DFT results

LaYCu2Ge2 (P-3m1, #164), element: H by r2SCAN -> average binding energy per inserted H atom 0.32 eV
Gd2CdGe2 (P4/mbm, #127), element: H by r2SCAN -> average binding energy per inserted H atom 0.04 eV
orthorhombic distrontium silicide (Pnma, #62), element: H by r2SCAN -> average binding energy per inserted H atom 0.19 eV